Calculated properties

r2SCAN + spin-orbit coupling run on monoclinic BeP2 (beryllium phosphide) (C2/c, No. 15) (remark: The undoped crystal's own electrons and holes change the coefficient by 10 μV/K or more up to 10¹⁸ per cm³ at 900 K, and the second set's often at heavier doping and lower temperature too. Those values hang on the gap, and on giving electrons and holes the same relaxation time. r2SCAN usually makes a gap too narrow. HSE06 gives these bands a gap of 1.53 eV) finished: intrinsic σ/τ at 600 K = 0.00040 ×10¹⁸ per Ω m s, intrinsic σ/τ at 900 K = 0.023 ×10¹⁸ per Ω m s